Relaxed structures from a DFT study of N on Te's site in Bi3SbTe6 (R-3m)

They can include metastable forms and reference structures, such as a clean host or a free molecule. Learned potentials proposed many of the starting structures, and made any amorphous part.

A periodic cell (Bi18NSb6Te35, net moment 1 μB), relaxed in HSE06 with forces of up to 0.11 eV/Å left:
60
Lattice="-4.3691 -2.5225 -10.4233 8.7383 5.045 -10.4233 0 -15.1351 0" pbc="T T T"
Sb 4.369 -7.571 -18.857
Bi 4.371 -0.019 -18.844
Te 4.39 -10.021 -17.163
Te 2.111 1.215 -17.179
Te 2.254 -6.367 -17.109
Te 4.375 -2.521 -17.081
Te 2.34 -8.864 -14.152
Te 6.442 -8.845 -14.167
Te 0.024 -5.053 -14.221
Te 4.382 -5.082 -14.182
Te 6.604 -1.114 -14.153
Te 0.089 -12.727 -14.137
Te 2.132 -1.131 -14.136
N 4.376 2.525 -13.2
Bi 2.543 -11.557 -12.484
Bi -2.129 -11.363 -12.48
Bi 0.075 -7.595 -12.502
Sb 4.4 -7.539 -12.512
Bi -2.213 -3.818 -12.501
Bi 2.205 -3.733 -12.481
Bi 6.569 -3.707 -12.502
Sb -0.021 -0.014 -12.494
Bi 4.371 0.423 -12.488
Bi 6.204 3.582 -12.476
Te -2.224 -13.861 -10.451
Te -2.141 -6.315 -10.451
Te -0.006 -2.567 -10.45
Te 8.694 5.016 -10.473
Te 0.039 -10.125 -10.43
Te 4.365 -10.047 -10.364
Te 2.199 -6.299 -10.443
Te 6.57 -6.27 -10.45
Te 4.361 -2.48 -10.427
Te 2.095 1.207 -10.368
Te 6.593 1.231 -10.365
Bi -2.214 -1.28 -8.457
Bi -0.044 -12.613 -8.362
Bi -2.175 -8.845 -8.418
Bi 2.16 -8.806 -8.362
Bi 6.54 -8.821 -8.418
Sb -0.002 -5.049 -8.432
Bi 4.361 -5.029 -8.421
Bi 2.164 -1.303 -8.361
Bi 6.561 -1.298 -8.362
Sb 4.322 2.492 -8.383
Te -2.272 -11.369 -6.681
Te 2.217 -11.387 -6.684
Te 4.377 -7.568 -6.657
Te -0.015 -7.483 -6.684
Te 2.126 -3.853 -6.681
Te -2.11 -3.803 -6.741
Te 4.356 0.042 -6.682
Te -0.042 -0.027 -6.642
Te 0.006 -10.069 -3.796
Te 2.162 -6.282 -3.759
Te 2.218 1.277 -3.766
Te -0.068 -2.614 -3.745
Bi -0.041 -12.624 -2.078
Sb 0.042 -5.035 -2.093
Te 0.017 -7.563 -0.019

A periodic cell (Bi18NSb6Te35, charge +1), relaxed in HSE06 with forces of up to 0.19 eV/Å left:
60
Lattice="-4.3691 -2.5225 -10.4233 8.7383 5.045 -10.4233 0 -15.1351 0" pbc="T T T"
Te 4.373 -5.039 -20.787
Sb 4.33 -7.239 -18.992
Bi 4.366 0.001 -18.903
Te 2.092 -13.906 -17.218
Te 2.238 -6.222 -17.196
Te 4.332 -2.419 -17.065
Te 4.643 2.66 -15.119
Te 4.427 -5.063 -14.257
Te 0.058 -5.039 -14.261
Te 0.034 -12.66 -14.207
Te 6.515 -8.687 -14.212
Te 2.126 -1.123 -14.177
Te 6.551 -1.072 -14.155
Te 2.372 -8.904 -14.141
N 3.989 -12.632 -13.11
Bi 6.261 -11.476 -12.941
Bi 2.283 -3.769 -12.606
Bi 6.576 -3.686 -12.557
Sb -0.042 -15.104 -12.521
Bi -2.153 -11.332 -12.504
Bi 0.088 -7.571 -12.528
Sb 4.441 -7.523 -12.508
Bi -2.162 -3.765 -12.524
Bi 2.19 -11.508 -12.42
Bi 4.207 0.336 -12.374
Te -2.172 -13.804 -10.48
Te -2.128 -6.283 -10.482
Te 2.229 -6.256 -10.494
Te 6.563 -6.215 -10.496
Te 0.035 -2.491 -10.454
Te 6.561 1.326 -10.454
Te -0.043 -10.023 -10.362
Te 4.457 -9.989 -10.379
Te 4.333 -2.438 -10.429
Te 2.075 -13.887 -10.34
Bi -2.03 -1.419 -8.669
Bi 6.401 -8.884 -8.546
Sb 0.105 -5.103 -8.521
Bi 4.386 -4.992 -8.453
Bi -0.098 -12.572 -8.353
Sb 4.31 -12.625 -8.383
Bi 2.183 -8.801 -8.383
Bi -2.145 -8.694 -8.378
Bi 6.508 -1.102 -8.408
Bi 2.197 -1.27 -8.333
Te -2.008 -3.826 -6.876
Te -0.096 -15.154 -6.703
Te -2.297 -11.252 -6.716
Te 2.21 -11.349 -6.695
Te 4.394 -7.538 -6.695
Te 0.043 -7.438 -6.685
Te 2.173 -3.841 -6.71
Te 4.347 0.127 -6.653
Te 2.216 -13.803 -3.767
Te 0.027 -10.022 -3.811
Te 2.172 -6.248 -3.788
Te 0.087 -2.56 -3.844
Sb 0.008 -4.929 -2.221
Bi -0.005 -12.567 -2.018
Te -0.052 -0.037 -0.172

A periodic cell (Bi18NSb6Te35, charge +3), relaxed in HSE06 with forces of up to 0.22 eV/Å left:
60
Lattice="-4.3691 -2.5225 -10.4233 8.7383 5.045 -10.4233 0 -15.1351 0" pbc="T T T"
Sb 4.399 -7.283 -19.013
Bi 4.26 0.036 -18.806
Te 2 -13.95 -17.22
Te 2.288 -6.257 -17.163
Te 4.374 -2.502 -17.082
Te 4.48 -11.979 -15.389
Te 4.389 -5.051 -14.259
Te 0.089 -12.672 -14.219
Te 2.349 -8.872 -14.183
Te 6.463 -8.765 -14.15
Te -0.01 -5.021 -14.238
Te 2.13 -1.168 -14.228
Te 6.592 -1.16 -14.204
N 4.421 -12.538 -13.383
Bi -2.115 -11.308 -12.553
Sb 4.456 -7.521 -12.587
Bi 2.264 -3.717 -12.618
Sb 0.023 -15.105 -12.53
Bi 2.336 -11.49 -12.523
Bi -0.007 -7.565 -12.511
Bi -2.202 -3.777 -12.538
Bi 6.571 -3.711 -12.535
Bi 4.366 0.286 -12.521
Bi 6.361 -11.46 -12.442
Te -2.172 -13.838 -10.482
Te 0.12 -10.101 -10.506
Te 8.646 -10.124 -10.514
Te -2.161 -6.323 -10.51
Te 6.533 -6.258 -10.466
Te 4.353 -2.381 -10.528
Te 2.124 1.22 -10.48
Te 6.565 1.262 -10.462
Te -4.332 -10.133 -10.384
Te 4.377 -10.013 -10.354
Te -0.059 -2.502 -10.394
Te 2.098 -6.213 -10.319
Bi -2.02 -1.22 -8.651
Bi 6.38 -8.89 -8.593
Sb 0.206 -5.144 -8.503
Bi -0.009 -12.578 -8.418
Bi -2.144 -8.713 -8.397
Bi 4.441 -5.014 -8.403
Bi 2.228 -1.263 -8.391
Bi 6.513 -1.21 -8.356
Sb 4.287 2.453 -8.385
Bi 2.148 -8.838 -8.303
Te -2.238 -11.3 -6.768
Te -0.028 -15.129 -6.727
Te 2.228 -11.405 -6.666
Te 0.036 -7.478 -6.662
Te 4.383 -7.531 -6.676
Te 2.17 -3.815 -6.721
Te 4.347 0.07 -6.655
Te -2.569 -3.544 -6.403
Te 2.206 -13.824 -3.785
Te 0.023 -10.045 -3.807
Te 2.163 -6.254 -3.818
Te -0.059 -2.562 -3.787
Sb 0.019 -4.938 -2.189
Bi 0.001 -12.573 -2.075

A periodic cell (Bi18NSb6Te35, net moment 1 μB), relaxed in HSE06 with forces of up to 0.22 eV/Å left:
60
Lattice="-4.3691 -2.5225 -10.4233 8.7383 5.045 -10.4233 0 -15.1351 0" pbc="T T T"
Te 4.39 -5.067 -20.786
Sb 4.353 -7.271 -18.982
Bi 4.375 -0.021 -18.917
Te 2.244 -6.242 -17.212
Te 2.129 1.226 -17.215
Te 4.352 -2.455 -17.084
Te 4.531 -12.066 -15.216
Te 0.054 -5.034 -14.251
Te 0.056 -12.676 -14.183
Te 6.565 -8.642 -14.217
Te 4.384 -5.052 -14.201
Te 2.135 -1.136 -14.187
Te 6.551 -1.081 -14.187
Te 2.382 -8.906 -14.111
N 4.054 -12.677 -13.238
Bi 6.254 -11.404 -12.987
Sb -0.025 -15.129 -12.478
Bi -2.139 -11.34 -12.489
Bi 0.12 -7.562 -12.533
Sb 4.404 -7.468 -12.474
Bi -2.154 -3.761 -12.51
Bi 2.175 -3.705 -12.488
Bi 6.526 -3.701 -12.534
Bi 4.251 0.309 -12.47
Bi 2.261 -11.551 -12.431
Te -2.143 -13.837 -10.45
Te -2.13 -6.298 -10.482
Te 2.254 -6.288 -10.524
Te 6.589 -6.225 -10.501
Te -0.028 -2.494 -10.451
Te 6.571 1.317 -10.459
Te 2.116 -13.899 -10.356
Te 0.01 -10.058 -10.386
Te 4.46 -10.005 -10.383
Te 4.348 -2.455 -10.444
Bi 6.469 -8.907 -8.557
Sb 0.022 -5.07 -8.479
Bi 4.388 -5.003 -8.463
Bi -2.267 -1.33 -8.459
Bi -0.087 -12.591 -8.385
Sb 4.32 -12.63 -8.382
Bi 2.203 -8.802 -8.389
Bi -2.134 -8.721 -8.391
Bi 6.503 -1.107 -8.433
Bi 2.124 -1.291 -8.349
Te -2.042 -3.842 -6.82
Te -0.104 -15.164 -6.687
Te 2.236 -11.356 -6.701
Te -2.277 -11.264 -6.718
Te 4.427 -7.553 -6.713
Te 0.039 -7.448 -6.692
Te 2.166 -3.846 -6.717
Te 4.335 0.102 -6.679
Te 0.064 -2.58 -3.853
Te 2.25 -13.816 -3.76
Te 0.036 -10.025 -3.792
Te 2.176 -6.266 -3.778
Sb 0.006 -4.934 -2.213
Bi 0.003 -12.554 -2.042
Te -0.053 -0.045 -0.161

A periodic cell (Bi18NSb6Te35, charge +2, net moment 1 μB), relaxed in HSE06 with forces of up to 0.17 eV/Å left:
60
Lattice="-4.3691 -2.5225 -10.4233 8.7383 5.045 -10.4233 0 -15.1351 0" pbc="T T T"
Te 4.386 -5.059 -20.8
Sb 4.356 -7.265 -19.034
Bi 4.384 -0.006 -18.911
Te 2.087 -13.908 -17.198
Te 2.246 -6.246 -17.188
Te 4.367 -2.458 -17.078
Te 4.404 2.464 -15.274
Te 0.02 -5.009 -14.267
Te 4.405 -5.045 -14.279
Te 0.099 -12.636 -14.206
Te 2.337 -8.845 -14.171
Te 6.449 -8.787 -14.173
Te 2.143 -1.126 -14.175
Te 6.569 -1.107 -14.184
N 4.301 -12.502 -13.177
Bi -2.198 -3.773 -12.556
Bi 2.269 -3.758 -12.591
Bi 6.574 -3.718 -12.556
Sb -0.003 -15.079 -12.537
Bi 2.334 -11.444 -12.468
Bi -2.121 -11.335 -12.514
Bi 0.073 -7.558 -12.543
Sb 4.426 -7.474 -12.547
Bi 6.331 -11.386 -12.425
Bi 4.329 0.331 -12.444
Te 8.65 -10.116 -10.553
Te -2.195 -13.824 -10.501
Te -2.148 -6.294 -10.477
Te 2.202 -6.244 -10.48
Te 6.549 -6.219 -10.506
Te 4.34 -2.379 -10.488
Te 2.142 -13.854 -10.387
Te 0.04 -10.054 -10.444
Te -0.022 -2.494 -10.45
Te 6.563 1.294 -10.416
Te 4.419 -9.958 -10.347
Bi -1.989 -1.384 -8.58
Bi 6.399 -8.902 -8.499
Sb 0.079 -5.094 -8.524
Bi -0.087 -12.572 -8.396
Sb 4.27 -12.649 -8.402
Bi -2.151 -8.716 -8.382
Bi 4.372 -5.004 -8.445
Bi 2.212 -1.274 -8.372
Bi 6.5 -1.173 -8.358
Bi 2.117 -8.777 -8.332
Te -2.031 -3.819 -6.827
Te -0.061 -15.142 -6.701
Te 2.192 -11.358 -6.702
Te -2.287 -11.289 -6.739
Te 4.359 -7.517 -6.682
Te 0.012 -7.429 -6.663
Te 2.138 -3.813 -6.723
Te 4.33 0.11 -6.659
Te 2.236 -13.794 -3.775
Te 0.025 -10.032 -3.826
Te 2.164 -6.247 -3.812
Te -0.074 -2.547 -3.805
Sb 0.013 -4.937 -2.239
Bi -0.026 -12.561 -2.067

A periodic cell (Bi18NSb6Te35, charge -1), relaxed in DD-RSH-CAM with forces of up to 0.16 eV/Å left:
60
Lattice="-4.3691 -2.5225 -10.4233 8.7383 5.045 -10.4233 0 -15.1351 0" pbc="T T T"
Sb 4.365 -7.57 -18.846
Bi 4.373 -0.021 -18.825
Te 2.135 1.23 -17.15
Te 4.394 -10.031 -17.141
Te 2.233 -6.358 -17.095
Te 4.388 -2.532 -17.055
Te 0.08 -12.702 -14.187
Te 2.308 -8.858 -14.202
Te 6.445 -8.854 -14.188
Te 4.376 -5.079 -14.2
Te 0.017 -5.049 -14.248
Te 2.155 -1.147 -14.19
Te 6.589 -1.142 -14.204
N 4.377 2.528 -13.248
Bi 2.548 -11.557 -12.52
Bi -2.133 -11.366 -12.487
Bi 0.073 -7.584 -12.505
Sb 4.39 -7.554 -12.517
Bi -2.203 -3.816 -12.493
Bi 2.197 -3.73 -12.487
Bi 6.578 -3.714 -12.505
Sb 0.002 -0.002 -12.521
Bi 4.375 0.419 -12.519
Bi 6.207 3.579 -12.499
Te -2.213 -13.871 -10.45
Te -2.158 -6.324 -10.456
Te 6.553 -6.276 -10.455
Te 8.684 5.011 -10.466
Te -4.35 -10.107 -10.444
Te 0.045 -10.127 -10.44
Te 4.364 -10.045 -10.374
Te 2.181 -6.283 -10.444
Te -0.01 -2.551 -10.448
Te 4.363 -2.465 -10.442
Te 2.136 1.231 -10.365
Te 6.594 1.231 -10.37
Bi -2.217 -1.282 -8.454
Bi -0.036 -12.633 -8.374
Bi -2.18 -8.856 -8.427
Bi 2.165 -8.807 -8.365
Bi 6.538 -8.818 -8.401
Sb -0.004 -5.049 -8.422
Bi 4.349 -5.03 -8.429
Bi 2.15 -1.284 -8.373
Bi 6.566 -1.292 -8.364
Sb 4.336 2.504 -8.378
Te -2.251 -11.375 -6.672
Te 2.218 -11.373 -6.668
Te -0.017 -7.501 -6.67
Te -2.122 -3.795 -6.718
Te 2.132 -3.834 -6.672
Te 4.37 0.038 -6.671
Te 4.37 -7.547 -6.629
Te -0.045 -0.026 -6.627
Te 2.213 -13.856 -3.771
Te 0.008 -10.079 -3.823
Te 2.16 -6.284 -3.777
Te -0.07 -2.608 -3.765
Bi -0.039 -12.616 -2.069
Sb 0.022 -5.037 -2.092

A periodic cell (Bi18NSb6Te35, net moment 1 μB), relaxed in DD-RSH-CAM with forces of up to 0.14 eV/Å left:
60
Lattice="-4.3691 -2.5225 -10.4233 8.7383 5.045 -10.4233 0 -15.1351 0" pbc="T T T"
Sb 4.37 -7.569 -18.848
Bi 4.37 -0.021 -18.834
Te 2.111 1.215 -17.155
Te 4.392 -10.025 -17.138
Te 2.249 -6.365 -17.08
Te 4.376 -2.519 -17.045
Te 0.024 -5.054 -14.257
Te 0.093 -12.719 -14.165
Te 2.336 -8.871 -14.182
Te 6.445 -8.853 -14.191
Te 4.381 -5.079 -14.209
Te 2.141 -1.131 -14.165
Te 6.595 -1.114 -14.183
N 4.375 2.525 -13.224
Bi 2.544 -11.558 -12.495
Bi -2.131 -11.365 -12.491
Bi 0.075 -7.595 -12.513
Sb 4.397 -7.542 -12.517
Bi -2.21 -3.819 -12.51
Bi 2.202 -3.733 -12.492
Bi 6.569 -3.708 -12.512
Sb -0.018 -0.013 -12.501
Bi 4.371 0.425 -12.5
Bi 6.203 3.58 -12.487
Te -2.223 -13.862 -10.452
Te -2.142 -6.317 -10.453
Te 6.568 -6.269 -10.451
Te -0.007 -2.567 -10.451
Te 8.69 5.013 -10.475
Te 0.042 -10.127 -10.431
Te 4.365 -10.048 -10.364
Te 2.2 -6.299 -10.444
Te 4.36 -2.475 -10.428
Te 2.097 1.208 -10.366
Te 6.592 1.232 -10.363
Bi -0.043 -12.616 -8.353
Bi -2.176 -8.844 -8.409
Bi 2.163 -8.804 -8.353
Bi 6.538 -8.821 -8.408
Sb 0 -5.049 -8.423
Bi 4.361 -5.031 -8.412
Bi -2.21 -1.278 -8.45
Bi 2.162 -1.301 -8.352
Bi 6.564 -1.297 -8.352
Sb 4.322 2.492 -8.38
Te -2.266 -11.365 -6.652
Te 2.215 -11.384 -6.658
Te -0.015 -7.488 -6.655
Te 2.132 -3.851 -6.651
Te -2.114 -3.8 -6.715
Te 4.358 0.039 -6.656
Te 4.378 -7.567 -6.621
Te -0.043 -0.027 -6.608
Te 0.006 -10.069 -3.832
Te 2.164 -6.284 -3.786
Te -0.073 -2.607 -3.768
Te 2.213 1.275 -3.791
Bi -0.041 -12.621 -2.087
Sb 0.038 -5.036 -2.098
Te 0.017 -7.562 -0.02

A periodic cell (Bi18NSb6Te35, charge +1), relaxed in DD-RSH-CAM with forces of up to 0.21 eV/Å left:
60
Lattice="-4.3691 -2.5225 -10.4233 8.7383 5.045 -10.4233 0 -15.1351 0" pbc="T T T"
Te 4.372 -5.028 -20.8
Sb 4.34 -7.247 -19.003
Bi 4.368 -0.002 -18.891
Te 2.112 -13.901 -17.182
Te 2.246 -6.228 -17.171
Te 4.336 -2.43 -17.025
Te 4.648 2.68 -15.152
Te 4.421 -5.06 -14.293
Te 0.057 -5.037 -14.303
Te 0.037 -12.649 -14.236
Te 2.371 -8.919 -14.166
Te 6.521 -8.692 -14.236
Te 2.124 -1.134 -14.209
Te 6.535 -1.068 -14.177
N 4.01 -12.632 -13.124
Bi 6.264 -11.476 -12.925
Bi 2.273 -3.766 -12.604
Bi 6.564 -3.685 -12.572
Sb -0.032 -15.096 -12.524
Bi -2.153 -11.325 -12.519
Bi 0.088 -7.574 -12.546
Sb 4.438 -7.518 -12.521
Bi -2.156 -3.764 -12.539
Bi 2.199 -11.504 -12.432
Bi 4.215 0.321 -12.395
Te -2.175 -13.811 -10.481
Te -2.128 -6.298 -10.492
Te 2.223 -6.255 -10.489
Te 6.557 -6.213 -10.499
Te 0.03 -2.487 -10.461
Te 6.563 1.318 -10.45
Te -0.033 -10.023 -10.362
Te 4.463 -9.993 -10.374
Te 4.329 -2.43 -10.429
Te 2.075 -13.882 -10.333
Bi -2.043 -1.415 -8.641
Bi 6.42 -8.883 -8.531
Sb 0.1 -5.095 -8.513
Sb 4.318 -12.622 -8.375
Bi 2.185 -8.799 -8.367
Bi -2.147 -8.701 -8.366
Bi 4.389 -4.995 -8.434
Bi 6.507 -1.114 -8.387
Bi -0.098 -12.569 -8.34
Bi 2.193 -1.267 -8.326
Te -2.021 -3.819 -6.836
Te -0.108 -15.155 -6.667
Te -2.311 -11.259 -6.685
Te 2.209 -11.347 -6.664
Te 4.4 -7.539 -6.655
Te 0.044 -7.441 -6.657
Te 2.164 -3.837 -6.681
Te 4.339 0.122 -6.623
Te 0.078 -2.552 -3.866
Te 2.224 -13.804 -3.798
Te 0.025 -10.016 -3.848
Te 2.17 -6.249 -3.822
Sb 0.008 -4.922 -2.21
Bi 0.002 -12.565 -2.043
Te -0.07 -0.048 -0.182

A periodic cell (Bi18NSb6Te35, charge +3), relaxed in DD-RSH-CAM with forces of up to 0.18 eV/Å left:
60
Lattice="-4.3691 -2.5225 -10.4233 8.7383 5.045 -10.4233 0 -15.1351 0" pbc="T T T"
Sb 4.4 -7.291 -19.018
Bi 4.272 0.029 -18.799
Te 2.012 -13.943 -17.195
Te 2.293 -6.274 -17.137
Te 4.373 -2.503 -17.048
Te 4.466 -11.975 -15.387
Te 4.39 -5.053 -14.28
Te -0.008 -5.023 -14.272
Te 0.086 -12.667 -14.24
Te 2.354 -8.882 -14.212
Te 6.468 -8.784 -14.175
Te 2.131 -1.168 -14.249
Te 6.585 -1.156 -14.231
N 4.422 -12.524 -13.391
Bi -2.123 -11.307 -12.561
Sb 4.461 -7.525 -12.59
Bi -2.198 -3.777 -12.55
Bi 2.259 -3.722 -12.622
Sb 0.021 -15.103 -12.533
Bi 2.333 -11.483 -12.521
Bi 0.005 -7.569 -12.527
Bi 6.571 -3.707 -12.546
Bi 4.361 0.288 -12.537
Bi 6.369 -11.451 -12.441
Te -2.175 -13.835 -10.484
Te 0.119 -10.098 -10.505
Te 8.647 -10.125 -10.516
Te -2.162 -6.33 -10.512
Te 6.529 -6.255 -10.471
Te 4.351 -2.378 -10.531
Te 2.123 1.222 -10.475
Te 6.567 1.252 -10.455
Te -4.335 -10.118 -10.391
Te -0.051 -2.506 -10.398
Te 4.373 -10.014 -10.348
Te 2.107 -6.217 -10.326
Bi 6.39 -8.887 -8.573
Bi -2.024 -1.231 -8.633
Sb 0.187 -5.133 -8.502
Bi -0.008 -12.581 -8.405
Bi -2.151 -8.722 -8.384
Bi 4.432 -5.011 -8.392
Bi 2.224 -1.26 -8.377
Sb 4.291 2.456 -8.38
Bi 2.15 -8.828 -8.293
Bi 6.517 -1.218 -8.344
Te -0.037 -15.13 -6.693
Te -2.243 -11.315 -6.742
Te 2.157 -3.813 -6.695
Te 2.226 -11.402 -6.64
Te 0.028 -7.469 -6.636
Te 4.389 -7.529 -6.644
Te 4.349 0.068 -6.627
Te -2.544 -3.544 -6.402
Te 2.209 -13.824 -3.814
Te 0.021 -10.044 -3.843
Te 2.165 -6.252 -3.843
Te -0.064 -2.549 -3.81
Sb 0.017 -4.935 -2.193
Bi 0 -12.573 -2.093

A periodic cell (Bi18NSb6Te35, net moment 1 μB), relaxed in DD-RSH-CAM with forces of up to 0.19 eV/Å left:
60
Lattice="-4.3691 -2.5225 -10.4233 8.7383 5.045 -10.4233 0 -15.1351 0" pbc="T T T"
Te 4.384 -5.056 -20.8
Sb 4.36 -7.29 -18.99
Bi 4.379 -0.022 -18.899
Te 2.253 -6.25 -17.192
Te 2.148 1.24 -17.181
Te 4.348 -2.463 -17.045
Te 4.517 -12.052 -15.25
Te 0.057 -5.035 -14.297
Te 0.063 -12.664 -14.201
Te 6.557 -8.652 -14.235
Te 4.379 -5.057 -14.236
Te 2.131 -1.146 -14.218
Te 6.544 -1.084 -14.211
Te 2.391 -8.933 -14.134
N 4.069 -12.666 -13.244
Bi 6.252 -11.412 -12.97
Bi 0.122 -7.566 -12.553
Sb -0.017 -15.119 -12.487
Bi -2.137 -11.325 -12.506
Sb 4.404 -7.482 -12.476
Bi -2.154 -3.765 -12.535
Bi 2.19 -3.719 -12.512
Bi 6.525 -3.695 -12.545
Bi 4.254 0.306 -12.485
Bi 2.275 -11.532 -12.423
Te -2.148 -13.837 -10.457
Te -2.126 -6.31 -10.492
Te 2.24 -6.288 -10.516
Te 6.582 -6.227 -10.5
Te 6.568 1.31 -10.459
Te 0.014 -10.052 -10.385
Te 4.473 -10.01 -10.379
Te -0.042 -2.49 -10.44
Te 4.335 -2.445 -10.44
Te 2.108 -13.901 -10.346
Bi 6.509 -8.891 -8.528
Sb 0.016 -5.067 -8.459
Bi -2.258 -1.327 -8.487
Bi -0.082 -12.585 -8.366
Sb 4.332 -12.625 -8.38
Bi 2.214 -8.801 -8.377
Bi -2.141 -8.727 -8.379
Bi 4.386 -5.004 -8.446
Bi 6.503 -1.122 -8.414
Bi 2.129 -1.285 -8.332
Te -2.067 -3.816 -6.79
Te -0.125 -15.164 -6.657
Te 2.238 -11.354 -6.675
Te -2.293 -11.271 -6.69
Te 4.441 -7.552 -6.679
Te 0.042 -7.455 -6.661
Te 2.158 -3.847 -6.682
Te 4.334 0.1 -6.646
Te 0.052 -2.575 -3.878
Te 2.246 -13.815 -3.794
Te 0.029 -10.015 -3.825
Te 2.173 -6.262 -3.814
Sb 0.008 -4.933 -2.198
Bi 0.008 -12.554 -2.061
Te -0.071 -0.057 -0.177

A periodic cell (Bi18NSb6Te35, charge +2, net moment 1 μB), relaxed in DD-RSH-CAM with forces of up to 0.17 eV/Å left:
60
Lattice="-4.3691 -2.5225 -10.4233 8.7383 5.045 -10.4233 0 -15.1351 0" pbc="T T T"
Sb 4.358 -7.279 -19.034
Bi 4.382 -0.01 -18.9
Te 2.096 -13.91 -17.169
Te 2.252 -6.262 -17.16
Te 4.362 -2.458 -17.042
Te 4.409 2.528 -15.298
Te 0.021 -5.012 -14.306
Te 4.405 -5.046 -14.301
Te 0.098 -12.633 -14.225
Te 2.343 -8.86 -14.202
Te 6.451 -8.794 -14.202
Te 2.149 -1.125 -14.202
Te 6.561 -1.103 -14.208
N 4.298 -12.506 -13.208
Bi 0.077 -7.562 -12.559
Sb 4.424 -7.48 -12.551
Bi -2.191 -3.772 -12.568
Bi 2.258 -3.754 -12.595
Bi 6.574 -3.715 -12.569
Sb 0 -15.079 -12.536
Bi 2.336 -11.436 -12.469
Bi -2.127 -11.331 -12.525
Bi 4.327 0.321 -12.452
Bi 6.33 -11.384 -12.44
Te 8.646 -10.121 -10.558
Te -2.195 -13.831 -10.502
Te -2.146 -6.305 -10.483
Te 2.207 -6.246 -10.484
Te 6.544 -6.222 -10.506
Te -0.022 -2.494 -10.457
Te 4.339 -2.379 -10.486
Te 2.138 -13.855 -10.384
Te -4.351 -10.093 -10.384
Te 0.042 -10.053 -10.442
Te 6.565 1.286 -10.414
Te 4.424 -9.957 -10.34
Bi -2.01 -1.375 -8.559
Bi 6.427 -8.891 -8.473
Sb 0.073 -5.087 -8.519
Bi -0.085 -12.572 -8.382
Sb 4.279 -12.643 -8.395
Bi -2.159 -8.723 -8.37
Bi 4.372 -5.005 -8.429
Bi 2.2 -1.272 -8.361
Bi 2.128 -8.776 -8.32
Bi 6.505 -1.181 -8.346
Te -2.037 -3.819 -6.803
Te -0.077 -15.138 -6.664
Te 2.194 -11.359 -6.675
Te -2.293 -11.304 -6.711
Te 2.132 -3.813 -6.693
Te 4.37 -7.515 -6.646
Te 0.01 -7.431 -6.637
Te 4.327 0.108 -6.637
Te 0.026 -10.034 -3.862
Te 2.235 -13.794 -3.801
Te 2.166 -6.248 -3.841
Te -0.077 -2.536 -3.828
Sb 0.013 -4.932 -2.237
Bi -0.025 -12.563 -2.084
